Calculated properties

crystal & space group & measured & method & theoretical band gap [eV] \\
\hline
TlAgCd$_{2}$Se$_{4}$ & Cm & - & hybrid DFT (HSE06) & 0.1 \\
Na2BaTiO4 & I-42m & - & hybrid DFT (HSE06) & 5.7 \\
Na$_{4}$Ca$_{3}$Pb$_{2}$O$_{9}$ & C2/m & - & DFT (r2SCAN) & 1.5 \\
KSi2O3N & P21 & - & hybrid DFT (HSE06) & 6.0 \\
Bi$_{2}$O$_{3}$ & P-42$_{1}$c & band gap 2.58 eV (β, tetragonal) & hybrid DFT (HSE06) & 2.5 \\
KRhF$_{7}$ & R3 & - & DFT (r2SCAN) & 0.1 \\
CsKF$_{2}$ & Fd-3m & - & DFT (r2SCAN) & 6.2 \\
Ni$_{2}$Ge & Pnma & - & DFT (r2SCAN) & 0.0 \\
Ba$_{2}$(SeO$_{3}$)(SeO$_{4}$) & P2$_{1}$/m & - & r²SCANh & 5.5 \\
Li$_{4}$NH & I4$_{1}$/a & - & hybrid DFT (HSE06) & 3.0 \\
CaHfN$_{2}$ & P6$_{3}$/mmc & - & DD-r²SCANH with spin-orbit coupling & 1.8 \\
LuCoAl$_{2}$ & Cmcm & - & DFT-PBE & 0.0 \\